Q: What does RPBE//r2SCAN+rVV10 give for the etch step (*O)2SiF2 + HF(g) + NH3(g) → (*O)SiF3 + *OH + NH3(g) (HF breaking the Si-O back bond, with NH3 as the proton's relay; once the site has reacted with 1 HF) on amorphous SiO<sub>2</sub> with an OH coverage of 4.1 nm⁻² (at a site where one Si atom starts bonded to F at 1.57, F at 1.58, O at 1.59, O at 1.61 Å, 1.45 nm² cell) (remark: not checked against measurements; one patch of a glass that a learned potential made; one site of one small amorphous model; the surface is metastable, as it has a lower form)?
A: The total adsorption energy of both molecules before reaction, negative if bound is -1.10 eV, the reaction energy ΔE = E(separated products) − E(separated reactants) is -0.44 eV, the reaction energy before product desorption, relative to the separated reactants is -0.67 eV and the desorption energy of the volatile product is 0.23 eV.